Computed values

| Formula | Symmetry | System | Functional | Result |
|---|---|---|---|---|
| hexagonal SnWS4 | P-6m2 | - | PBE+D3(BJ) | theoretical density 6.110 g/cm3; average nearest-neighbor distance ⟨dNN⟩ 2.500 Å; lattice parameter along the a axis 3.361 Å; cell parameter along the c axis 11.97 Å; mean Sn-site bond distance (CN = 6) 2.544 Å |
| Ge2Ga2Te5 | P-3m1 | -0.8% biaxial strain in the (0001) plane | rev-vdW-DF2 | out-of-plane strain normal to (0001) 0.903 % |